Computed values

At the GGA-PBEsol level, SnHgCuAgSe4 (Aem2, no. 39) shows a calculated band gap of 0.0 eV. According to N12, VZr3O (Cmcm, no. 63) (ferromagnetic (001) sheets with alternating magnetization) has a calculated band gap of 0.0 eV. According to GGA-PBEsol, SnHf4C2As (P-6m2, no. 187) has a calculated band gap of 0.0 eV. At the GGA-PBEsol level, In7P3As3Sb (Imm2, no. 44) (shear strain of +3.38% between the [100] and [001] directions) (remark: doubtful: the gap is so narrow that the bands may be crossed or inverted) shows a calculated band gap of 0.0 eV. At the AM05 level, TiFeCoIn (F-43m) shows a calculated band gap of 0.0 eV. According to PBEsol+U, CuAlBaS3 (Cmcm, no. 63) has a calculated band gap of 1.0 eV. At the SCAN+rVV10 level, Au2Ag4Pd3Mn2 (C2/m, no. 12) (ferromagnetic (001) sheets with alternating magnetization) shows a calculated band gap of 0.0 eV. At the DD-r2SCANH level, zirconium germanate (I4_1/amd, no. 141) shows a calculated band gap of 7.1 eV. At the AM05 level, Ni5In2Bi (I4/mmm) shows a calculated band gap of 0.0 eV. At the HSE12 level, Ga2NiCoCa (P4_2/mmc, no. 131) (in the CaCoNiSi2 lattice) shows a calculated band gap of 0.0 eV. According to HSE06 hybrid DFT, Al2IrCoBe8 (P-4m2, no. 115) has a calculated band gap of 0.7 eV. At the evGW0@r2SCAN level, Pb2GeF8 (C2/m, no. 12) shows a calculated band gap of 7.8 eV.